Calculated properties

Formula  Space group  Theory  Remark  Formation energy [eV per atom]
SnGe  R-3m  PBE+D3  doubtful: it includes the strain energy of another functional's geometry  0.03